SrCoGe2O6 (C2/c)
functional: r2SCAN+U
calculated density: 5.11 g/cc